Simulation summary

monoclinic Rb2PdAsP (P2_1/m, monoclinic) by HSE06 hybrid DFT (remark: doubtful: it includes the strain energy of another functional's geometry) -> energy of mixing from Rb2PdP2 and Rb2PdAs2 in the Cmcm structure 7.602 meV/atom